Simulation summary

Y₂ZnSb₄ in P4̄m2 | HSE06 | calculated band gap Eg 0.00 eV
Ti₃Cu₄ in I4/mmm | LDA | calculated band gap Eg 0.00 eV
SrAuBi in P6₃/mmc | vdW-DF3-opt2 | calculated band gap Eg 0.00 eV
K₂UO₄ in I4/mmm, +2% biaxial strain parallel to (100) | HSE06 | calculated band gap Eg 3.91 eV
Mg₄Cu₂S₅O in C2/m | PBEsol | calculated band gap Eg 0.00 eV
C₁₆H₄I₄P₄ in P1̄, at 1.5 GPa | HSE06+D3(BJ) | calculated band gap Eg 1.54 eV
SiC in P3m1, +1.5% shear strain between [11-20] and [0001] | SCAN0 | calculated band gap Eg 3.53 eV [expt.: unstrained SiC (α, P63mc): band gap 3.0 eV (300 K, indirect)]
TiSe₃ in Cmcm, in the TiS₃ lattice | HSE06+D3(BJ) | calculated band gap Eg 0.00 eV
MgV2ZrO6 in R3, spins alternating (10-10) planes | TASK | calculated band gap Eg 0.64 eV
TaCoPd6 in P-6m2 | HSEsol | calculated band gap Eg 0.00 eV
MgHg5S3Te3 in P3m1 | M08-SO | calculated band gap Eg 1.40 eV
Y₅Ge₂O₁₂ in C2/m | r2SCAN | calculated band gap Eg 0.00 eV
α-CF₄ in C2/c, at 8 GPa | HSE06+D3 | calculated band gap Eg 12.97 eV
Cs₂RbCuF₆ in Fm3̄m | HSE06 | calculated band gap Eg 3.99 eV
CaCuO2 in Cmmm, at 12 GPa | r2SCAN | calculated band gap Eg 0.00 eV [expt.: CaCuO2 (P4/mmm) at ambient pressure: band gap 1.5 eV]
Be₂SnPbP₄ in I4̄ | r2SCAN | calculated band gap Eg 0.42 eV
IrSbSe in P2₁/c, in the IrSbTe lattice | LDA | calculated band gap Eg 0.00 eV
AuCl₃ in P2₁/c, shear strain of +4.5% between the [001] and [010] directions | HSE06+D3(BJ) | calculated band gap Eg 2.37 eV
PbLaBiZrO₆ in R3 | HSE06 | calculated band gap Eg 3.92 eV
AgCuAlInTe4 in I-4 | r2SCAN+D3(BJ) | calculated band gap Eg 0.50 eV
Nb2AgTe4 in P3m1 | HSE06 | calculated band gap Eg 0.00 eV
CdCN₂ in P6₃/mmc | LAK | calculated band gap Eg 2.79 eV
MgMoN₂ in P6₃/mmc | HSE06 | calculated band gap Eg 1.28 eV
Sn3Ti2Se7Te3 in P3m1 | vdW-DF2 | calculated band gap Eg 0.00 eV